First-principles data

| crystal | space group | case | functional | result |
|---|---|---|---|---|
| half-Heusler DyPdBi | - | H interstitial defect, in the growth that favours it most | r2SCAN with HSE06 band edges | formation energy in the +1 charge state with the Fermi level at the valence band maximum 1.70 eV; formation energy in the 0 charge state with the Fermi level at the valence band maximum 1.53 eV; formation energy in the -1 charge state with the Fermi level at the valence band maximum 1.54 eV |
| (211) filled skutterudite TbFe₄P₁₂ surface | - | top layer P, then TbFe₂ and, on the other side, top layer P, then P and P | r²SCAN | mean surface energy γ 1.79 J/m²; half the trace of the mean surface stress tensor (tensile positive) 0.2 N/m |
| (010) orthorhombic Sm₃Ir₂Si₂ surface | #63 | top layer 2 Sm, then Ir | r²SCAN | vacuum work function 2.33 eV |
| monoclinic CaSnP₄O₁₂ | #15 | - | r²SCAN | mean atomic volume 15.1 Å^3/atom |
| LaInIrO6 | P-31c | (10-10) surface, ending in In (out of InIrO2) over 2 O, IrO2 (out of InIrO2), 2 O, 2 La, 2 O and InIrO2 | r²SCAN | specific surface energy 1.13 J/m² |
| (011) orthorhombic Rb₂Zn₃S₄ surface | #72 | top layer ZnS, then Rb, from the bulk band edges | HSE06 | valence band maximum below the vacuum level 6.00 eV |
| orthorhombic SrSi₆N₈ | #44 | P substituting for N, site 4c at 0.21 0 0.56 | r2SCAN with HSE06 band edges | (2+/+) defect level above the top of the valence band 0.24 eV; (2+/+) defect level below the bottom of the conduction band 4.21 eV; (+/0) defect level above the top of the valence band 1.15 eV; (+/0) defect level below the bottom of the conduction band 3.31 eV |
| GaₓIr₁₋ₓAs (x = 0.633) | #216 | random-alloy phase | r²SCAN | ΔE_mix 115.6 meV atom⁻¹; interaction parameter Ω 0.995 eV per shared site; density 7.20 g/cc; volume expansion relative to Vegard's rule 0.0 % |
| monoclinic CdZn₂S₃ | #9 | S-on-Cd antisite defect | r2SCAN with HSE06 band edges | zero-phonon transition energy for hole capture by the q = -1 defect 1.84 eV; Franck–Condon shift for hole capture at charge -1 0.89 eV; average phonon energy for hole capture in charge state -1 16 meV; lower bound on the Huang–Rhys factor S for hole capture in charge state -1 57.0; classical barrier height Eb for nonradiative h⁺ capture at q = -1 0.26 eV; PL band maximum ħω_max for radiative capture of a VBM hole in charge state -1 0.96 eV |
| (111̄) monoclinic Be₂Ge₂As₃P surface | #5 | top layer As, then BeGe, from the bulk band edges | HSE06 | CBM depth below vacuum 4.04 eV |
| β-KBH₄ | - | Si substituting for B | r2SCAN with HSE06 band edges | N_unpaired (q = +1) 0.00; N_unpaired (q = 0) 1; N_unpaired (q = -1) 0.00 |
| chalcopyrite MgSiAs₂ | - | Si-on-As antisite defect | DD-RSH-CAM | (+/0) defect level above the top of the valence band 0.32 eV; (+/0) defect level below the bottom of the conduction band 1.61 eV; (0/-) defect level above the top of the valence band 0.92 eV; (0/-) defect level below the bottom of the conduction band 1.00 eV |
| (101̄0) hexagonal MgCo₆P₄ surface | #187 | top layer Mg, then 2 Co | r²SCAN | vacuum work function 3.77 eV |
| monoclinic SrAlF₅ | #14 | Be substituting for Al, site 4e at 0.3 0.21 0.66 | r2SCAN with HSE06 band edges | ZPL (e⁻ capture at q = 0) 7.97 eV; lattice reorganization energy λ (e⁻ capture, initial q = 0) 1.62 eV; average phonon energy ⟨ħω⟩ for electron trapping at a defect of charge 0 59 meV; lower bound on the HR factor for electron capture at charge 0 27.5; classical electron capture barrier for charge state 0 6.23 eV; luminescence band maximum for radiative capture of an electron by the defect with charge 0 6.35 eV |
| (010) monoclinic Ca₃La₂Si₄ surface | #14 | top layer CaLa, then Si, from the bulk band edges | r²SCAN | CBM depth below vacuum 2.25 eV |
| Mo2N | I41/amd | (001) surface, ending in Mo over N | r²SCAN | specific surface energy 1.96 J/m² |